Q: What does r2SCAN+rVV10//rev-vdW-DF2 give for cleavage of SiH<sub>2</sub>Cl<sub>2</sub>* into SiH<sub>2</sub>Cl* and Cl* on CsCl-structured RuSi(110) with Ru/Si termination and 14.4 preadsorbed Si per nm² (lateral cell area: 0.97 nm²) (remark: the same calculation in rev-vdW-DF2 missed its lab check on clean surfaces' barriers)?
A: The reaction barrier measured from the adsorbed reactant is 1.02 eV and the transition-state energy relative to the gas-phase reactant is 0.64 eV.

Task: estimate the r2SCAN meta-GGA result for a Ga atom (neighbours O at 1.82, 1.85 and 1.87 Å; H at 1.54 Å; nearest metal Ga at 3.08 Å; 1.54 Å from the defect) at an O vacancy holding one H (charge +1; as H on metal; the missing O was bonded to 3 Ga; nearest metals Ga at 1.8 Å, Ga at 2.1 Å, Ga at 2.4 Å, Ga at 3.2 Å and Ga at 3.5 Å) in Ga<sub>2</sub>O<sub>3</sub> (amorphous) (remark: such values missed their lab check; a learned potential made the glass).
Answer: nuclear quadrupole coupling constant C_Q of ⁷¹Ga -22.8 MHz and quadrupolar asymmetry parameter η<sub>Q</sub> 0.25

Q: What does LAK on r2SCAN geometries give for an O atom (bonded to 2 In and 2 Zn; 3.45 Å from the defect) at an O vacancy holding one H (charge +1; as H on metal; the missing O was bonded to 1 In and 3 Zn; nearest metals Zn at 1.7 Å, In at 1.9 Å, Zn at 2.2 Å, Zn at 2.7 Å and In at 3.3 Å) in non-crystalline In-Zn oxide of metal composition In:Zn = 1:2 (remark: such values missed their lab check; a learned potential made the glass)?
A: The ¹⁷O quadrupole coupling constant (C_Q) is -2.64 MHz.

Task: estimate the rev-vdW-DF2 result for a 6L WSe<sub>2</sub> stack with AbA BcB CaC BcB AbA BcB stacking (stacking listed bottom to top, anions in uppercase) (remark: not checked against measurements).
Answer: a (fixed at the monolayer value) 3.299 Å, out-of-plane potential difference (top minus bottom, in vacuum) -53.5 mV and out-of-plane 2D polarisation (positive upwards) -0.474 pC/m

Q: What does DD-RSH-CAM give for Cd<sub>Al</sub> in indium aluminum arsenide In<sub>3</sub>AlAs<sub>4</sub> (space group P-43m) (alloy with an ordered atomic arrangement) (remark: this method missed its lab check)?
A: The most positive stable charge state is 0.00 e and the minimum stable charge state is -1 e.

Task: estimate the r2SCAN on r2SCAN+rVV10 geometries result for an N atom (in C4H13N2OZr; bonded to 2 C and Zr; accepting an H bond from O; one of 2 alike) of the adsorbed product of the step O-Zr(NMe2)3* + H2O → O-Zr(NMe2)2(OH)* + HNMe2 (earlier: Zr(NMe2)4 binds at O-H and loses NMe2 as HNMe2) on hydroxylated h-La<sub>2</sub>O<sub>3</sub>(0001) with 10.0 OH nm⁻² (areal coverage of 0.83 per square nanometer) (remark: one of several forms of this termination; the surface is metastable, as it has a lower form; the product may have lower forms).
Answer: ground-state QTAIM charge of N -1.30 e and spread of the N 1s initial-state shifts across like atoms (highest minus lowest) 0.14 eV

Q: What does r2SCAN ΔSCF on r2SCAN+rVV10 geometries give for a surface As atom (bonded to 3 Ga, and to Ga of the adsorbate; 0.1 Å below the adsorbate-free surface's top heavy atom) beside intact adsorbed GaMe3 on bare GaAs(110) surface (areal coverage of 0.74 per square nanometer) (remark: its lab check passed, but had no case like this; at best metastable, as a reacted form is lower)?
A: The XPS chemical shift of As 3d5/2 from the substrate component is 0.01 eV, the initial-state contribution to the As 3d5/2 core-level shift relative to the substrate peak is -0.11 eV and the As 3d5/2 final-state shift vs. the substrate line is 0.12 eV.

Q: What does transition-state theory on r2SCAN+rVV10 give for the reaction Sr-O + H2 → Sr-H + H-O of one molecule with one Sr-O bond in amorphous phase of SrTiO<sub>3</sub> (a single bond of length 2.54 Å selected for low TS energy, target Sr bound to 7 O, departing O bound to 1 Ti plus 3 Sr at 100°, 104° and 146° from the bond) (remark: not checked against measurements; a learned potential made the glass; other bonds change too; may be several orders of magnitude too high; the search is unsure in glasses with a metal; reducing the cations instead may be far more favourable; the attacked bond doesn't fully break; no tunnelling or back reaction)?
A: The log10 of the number of reactions per bond per second at 25 °C when equilibrated with the gas at 1 bar is 1.7.

Task: estimate the TASK on r2SCAN geometries result for AlSb (F-43m) with S on 6.25% of the Sb sites (1.1×10²¹ cm⁻³) (periodic array of neutral dopants, at the undoped r2SCAN+rVV10 lattice, no spin-orbit coupling) (remark: the same calculation in HSE06 missed its lab check; dopant states pin the Fermi level, so the carrier count is an estimate).
Answer: optical effective mass of the undoped host in the rigid-band approximation at the same electron concentration 0.423 mₑ and bare plasma energy for the same number of electrons in the rigid bands of the undoped host 1.76 eV

Task: estimate the HSE06-D3(BJ)//r2SCAN+rVV10 result for the reaction O-Ta(OEt)4* + H2O → O-Ta(OH)(OEt)3* + EtOH (co-reactant's ligand exchange; following O-H* + Ta(OEt)5 → O-Ta(OEt)4* + EtOH; the grafted Ta is bonded to one O and one OH of the surface) on α-cristobalite SiO<sub>2</sub>(101) at a hydroxyl coverage of 4.9 nm⁻² (one OH per silanol Si) (lateral cell size 1.63 nm²).
Answer: calculated pre-reaction bandgap of the thin slab with surface states included 6.18 eV, ε<sub>HOMO</sub> of the starting slab relative to the vacuum level -7.38 eV, pre-reaction slab LUMO (vs. vacuum) -1.20 eV, calculated band gap of the thin slab at the transition state (surface states included) 6.36 eV, calculated final-state band gap E<sub>g</sub> of the thin slab (with surface states, without any gas-phase product) 6.32 eV and E<sub>HOMO</sub> − E<sub>vac</sub> of the slab after the reaction step with any gaseous product removed -7.51 eV

Q: What does DFT (PBEsol) give for Al on Ge's site next to Bi on Ge's site in diamond-cubic Ge (space group Fd-3m) (at the measured lattice, charge 0, C3v symmetry, local vibrational mode: the highest of 2, 2-fold degenerate)?
A: The harmonic vibrational frequency (64-site supercell, single k-point) is 394 1/cm.

Q: What does r2SCAN ΔSCF on r2SCAN+rVV10 geometries give for a Ta atom (in C10H30N5Ta; bonded to 5 N, and to O of the surface) of reacted Ta(NMe2)5 (split into C8H24N4Ta (on Hf and O) and C2H6N (on Hf)) on pristine monoclinic HfO<sub>2</sub>(001) (areal coverage of 0.95 per square nanometer) (remark: not checked against measurements; the surface is metastable, as it has a lower form; includes a rearrangement of the slab; other products may be lower; less sure for a transition metal in a compound)?
A: The Ta 4f7/2 XPS shift relative to Ta bonded to 5 N in pentakis(dimethylamido)tantalum vapor is 1.30 eV, the initial-state part of the Ta 4f7/2 shift (relative to Ta bonded to 5 N in gaseous Ta(NMe2)5) is 2.23 eV and the final-state (screening) part of the Ta 4f7/2 shift (relative to Ta bonded to 5 N in gaseous Ta(NMe2)5) is -0.93 eV.

Task: estimate the r2SCAN meta-GGA result for Zn substituting for Ni at the Σ9 (221)[1-10] symmetric tilt grain boundary in CsCl-type NiAl (substituting for Ni 2.8 Å from the boundary plane, one solute atom per 0.74 nm²) (remark: not checked against measurements).
Answer: energy of the segregated solute minus that of the solute on a substitutional site in bulk NiAl -0.42 eV

Q: What does ωB97M-V//ωB97X-D3(BJ) give for the pre-reactive complex for gas-phase ligand exchange between MoBr<sub>4</sub> and SiH<sub>2</sub>I<sub>2</sub> to form MoBr<sub>3</sub>I and SiH<sub>2</sub>BrI (triplet electronic state) (remark: not checked against measurements)?
A: The enthalpy change from the free reactants at 298 K is -15.9 kJ mol⁻¹.

Task: estimate the r2SCAN meta-GGA result for a v<sub>N</sub>-As<sub>N</sub> pair in alpha-GaN (net spin moment: 0 μB for charge +1, 1 μB for charge 0, metastable defect configuration for charge +1) (remark: such values missed their lab check).
Answer: PL band width W(0 K) for hole capture by the 0 state 0.37 eV

Task: estimate the HSE06 hybrid DFT result for a pair made of a vanadium-on-Si substitution and a Be-on-Si substitution in 4H-SiC (space group P6<sub>3</sub>mc) (most stable geometry for each charge state) (remark: not checked against measurements).
Answer: (−1/0) thermodynamic transition level above the valence band edge 0.63 eV, ∂(ε(0/-1) − E<sub>VBM</sub>)/∂P -3 meV/GPa and pressure derivative of the (0/-1) level depth below the conduction-band minimum 6 meV/GPa

Q: What does optB88-vdW on rev-vdW-DF2 geometries give for an ordered monolayer of the amine C10H6F17N (R-NH2 → RNH2*, R = 1H,1H,2H,2H-perfluorodecyl) on pristine Cu(100) (remark: not checked against measurements; a small difference, which magnifies errors)?
A: The incremental reaction energy per added molecule (2.25 → 2.63 nm⁻², negative if exothermic) is -2.0 eV and the incremental reaction energy per added molecule (2.63 → 3.16 nm⁻², negative if exothermic) is -2.0 eV.

Q: What does r2SCAN+rVV10 give for the band of the symmetric C-H stretch of CH3 bonded to C (one mode per cell) at the reacting site before the step Et* + H* → C2H6 (earlier: C2H6 dissociates at a bond to H) on bare Ru(0001) surface (A<sub>cell</sub> = 1.0 nm²) (remark: not checked against measurements)?
A: The infrared intensity I<sub>⊥</sub> (per cell, field perpendicular to the surface plane) is 15 km/mol.

Task: estimate the rev-vdW-DF2 result for CH3CH2OH adsorbed on Rh(111) precovered with 1.9 (EtCp) per nm² (1.57 nm² cell) (remark: this method missed its lab check on clean surfaces).
Answer: E<sub>ad</sub> (negative = bound) -0.56 eV

Q: What does r2SCAN meta-GGA give for Be<sub>Al</sub> in zincblende AlAs (space group F-43m) (most stable geometry for each charge state) (remark: not checked against measurements)?
A: The relaxation volume ΔV<sub>rel</sub> of the -1 charge state, Fermi energy at the valence band edge is -10.7 Å3, the Ω<sub>rel</sub> for q = -1 with E<sub>F</sub> at the conduction-band minimum is -7.5 Å3, the biaxial strain coefficient of the formation energy ((001) plane, tensile strain positive) in charge state -1, Fermi energy at the valence-band maximum is 53 meV/% and the linear coefficient of E<sub>f</sub>(ε) for uniaxial stress in the [110] direction, ε > 0 in tension, charge state -1, ε<sub>F</sub> at the VBM is 26 meV/%.

Q: What does r2SCAN+rVV10 give for one tungsten adatom on a 1×1 commensurate silver overlayer two atomic layers thick on Mo(110) (remark: this method missed its lab check on metal adatoms; the adatom is metastable, as it's lower once it enters or rearranges the surface; the added element's arrangement is assumed)?
A: The E<sub>b</sub> of the adatom relative to the free atom (negative = bound) is -2.663 eV.

Task: estimate the r2SCAN meta-GGA result for a Ga atom (bonded to 4 O; 3.32 Å from the defect) at an O vacancy holding one H (charge -1; as H on metal; the missing O was bonded to 1 In and 2 Ga; nearest metals Ga at 1.8 Å, In at 2.1 Å, Ga at 2.1 Å, Ga at 3.4 Å and Ga at 3.6 Å) in non-crystalline In-Ga oxide of metal composition In:Ga = 1:5 (remark: not checked against measurements; a learned potential made the glass; metals trap two of the electrons, and in HSE06 such forms are almost never as stable as charge +1; without the cell's charged background, about 0.2 eV higher per unit of positive charge; with the core hole its sign may differ).
Answer: initial-state Ga 1s core-level shift (CLS) from the mean Ga binding energy in the defect-free film -0.23 eV and Ga 1s binding energy shift in the initial-state approximation, relative to the same atom without the defect -0.11 eV

Q: What does r2SCAN meta-GGA give for an O atom (bonded to 3 Ga and 1 Zn at 1.89 to 2.08 Å) in amorphous Ga-Zn oxide (Ga:Zn = 2:1) (defect-free, quenched sample 5) (remark: such values missed their lab check; a learned potential made the glass)?
A: The ¹⁷O quadrupole coupling constant (C_Q) is -1.73 MHz and the quadrupolar asymmetry parameter η<sub>Q</sub> is 0.83.

Q: What does ωB97X-D3(BJ) give for the gas-phase abstraction Rh(MeCp)(chd) + Cl → Rh(cyclo[C(CH2)CHCHCHCH])(chd) + HCl (chd: 1,3-cyclohexadiene)?
A: The length of the first reactant's carbon–hydrogen bond undergoing reaction is 1.10 Å, the C–H Mayer bond order in the first reactant (reacting bond) is 0.96, the Hirshfeld partial charge on the Rh atom of the first reactant is 0.33 e and the Hirshfeld partial charge on C at the reaction center of the first reactant is -0.11 e.

Task: estimate the DFT (PBEsol) result for the band of the skeletal bend at N bonded to two C and two W (mixed with the antisymmetric W-N stretch of N bonded to two C and two W; the 2nd highest in wavenumber of 3 such; one mode per cell) at the reacting site after the step SiMe3(NMe2) → SiMe3* + NMe2* on bare W(110) (1.1 nm² cell) (remark: such values missed their lab check in r2SCAN+rVV10; the product may have lower forms).
Answer: wave number (harmonic) 380 1/cm

Q: What does PBEsol on r2SCAN geometries give for an interstitial Ga atom in amorphous hydrogenated silicon carbonitride, a-SiCN:H, containing 21 at.% H (Fermi level at the middle of the band gap) (remark: not checked against measurements; the glass is a bond-switching model; the guest binds to a flaw of the glass in some cells)?
A: The lowest-energy charge state is 1 e.

Q: What does HSE06 ΔSCF on r2SCAN+rVV10 geometries give for a Cr atom (in C5CrO5; bonded to 5 C, and to O of the surface) of the adsorbed product of the step Cr(CO)6 → Cr(CO)5* + CO on hydroxylated α-Al<sub>2</sub>O<sub>3</sub> (0001) facet with bridge-bonded OH at a surface concentration of 15.3/nm² (areal coverage of 0.73 per square nanometer) (remark: its lab check passed, but had no case like this; its calibration, in a metal, may not carry over; the product may have lower forms; less sure for a transition metal in a compound)?
A: The Cr 2p3/2 BE (vs. E<sub>vac</sub> of the adsorbate-free surface, one-point calibration to experiment) is 579.65 eV.

Task: estimate the r2SCAN + T-matrix and Boltzmann transport result for Co<sub>i</sub> in wurtzite AlN (q = -1, w/o free-carrier scattering, directional avg.) (remark: this method missed its lab check on dopants that give free carriers; the defect's scattering is probably a little low).
Answer: 300 K lattice thermal conductivity at a defect density of 1E17 cm-3 343 W/m-K, phonon thermal conductivity at 300 K and a defect density of 1 × 10¹⁸ cm⁻³ 333 W/m-K, κ<sub>L</sub> at 300 K with 1 × 10¹⁹ defects/cm³ 273 W/m-K, lattice thermal conductivity at 300 K for a defect concentration of 1 × 10²⁰ cm⁻³ 136 W/m-K and κ<sub>L</sub> at 300 K with 1 × 10²¹ defects/cm³ 45.6 W/m-K

Task: estimate the optB86b-vdW on r2SCAN geometries result for Y<sub>Mo</sub> in molybdenum silicide MoSi<sub>2</sub> (space group I4/mmm) (chemical-potential range limited by precipitation of the pure elements or by vacancies forming spontaneously, without other compounds as competing phases) (remark: not checked against measurements; may not be converged with the cell's size).
Answer: dissolution energy of Y from bulk Y (Mo-rich) 3.13 eV and dissolution energy of Y from bulk Y (Si-rich) 1.76 eV

Q: What does ωB97M-V/C-PCM//B3LYP-D4 give for aqueous HF<sub>2</sub>⁻-induced Ge–Ge bond cleavage in Ge(OGeH<sub>3</sub>)<sub>2</sub>(GeH<sub>3</sub>)–GeH<sub>3</sub>, a cluster model for germanium beneath its native oxide (1 M etchant, +3 explicit H2O, direct reaction, no adduct formed) (remark: this method missed its lab check; in ωB97M-V/SMD it lies below a neighboring minimum, so is no barrier from that side)?
A: The Gibbs free energy change at 25 °C from the isolated reactants to the third transition state (transfer of hydrogen) is 95.1 kJ mol⁻¹.

Task: estimate the r2SCAN+rVV10 result for the etch step *GaCl + HCl(g) → *GaCl-Cl + H (on 1 As), where Cl is shared with In (HCl splitting its H-Cl bond; once the site has reacted with 1 HCl) on bare (110) surface of In<sub>0.5</sub>Ga<sub>0.5</sub>As (1.46 nm² slab model) (remark: the alloy is an ordered stand-in).
Answer: Δμ<sub>⊥</sub> per cell (initial surface → adsorbed products, outward positive) -0.06 e Å

Task: estimate the ωB97M-V/C-PCM//B3LYP-D4 result for F⁻-induced In–N bond scission in the InN model cluster In(OH)F(H<sub>2</sub>O)-NHIn(OH)<sub>2</sub>(H<sub>2</sub>O) in water (3 added explicit waters, c(etchant) = 1 mol/L, via initial addition of the new group to the metal) (remark: this method missed its lab check; includes the metal's uptake of water; the metal may hold too few waters; forms with a further bridge, which can be much lower, were left out).
Answer: ΔG(separated reactants → reactant complex) at 25 °C -61.4 kJ mol⁻¹, relative Gibbs free energy of TS1 (In-F bond making, In-O bond breaking, 25 °C, separated reactants = 0) -36.3 kJ mol⁻¹, intermediate free energy referenced to the free reactants (bond not yet broken, entering group other than water bonded to the metal, 25 °C) -72.5 kJ mol⁻¹ and Gibbs free energy of the product complex relative to the separated reactants at 25 °C -82.8 kJ mol⁻¹